At the PBE level, NbN on nitride planes Al·Al·Al·Al·Ga·Al·Al·Ga·Al·Al·Ga·Al on GaN at −0.3% strain, In in channel plane 3 (remark: planes in order from the GaN) shows a sheet density of 18.2 10¹²/cm², a mean barrier height of 1.42 eV, a least buckling of a nitride plane of 0.57 Å, a depth of the electron gas of 5.88 Å and a subband splitting of 0.968 eV.

According to DFT (r2SCAN), tetragonal Mg2NF [I41/amd] has a density of 3.10 g/cm³, an energy above competing phases of 4 meV/atom and a cohesive energy of 4.29 eV/atom. Measurements on Mg2NF (I41/amd) find a density of 3.07 g/cm³ (tetragonal, X-ray density, powder X-ray diffraction).

At the DFT-PBEsol level, a 3-fold coordinated fluorine atom in a 4.6 nm HfO2 dielectric (1.6 nm SiO2 underlayer, +0.2 V dipole) shows an equivalent oxide thickness of 2.64 nm.

According to DFT-PBE, rocksalt ScSb has a density of 5.43 g/cm³, an energy above competing phases of -168 meV/atom, a cohesive energy of 4.35 eV/atom and a states at Fermi level of 0.18 per eV per atom. In experiments on it, the cohesive energy is 774 kJ/mol (heats of formation).